DFT results

Within GGA-PBEsol, orthorhombic Ca2Mg2OF6 [Pmmn] is found to have a formation energy per atom of -3.53 eV per atom.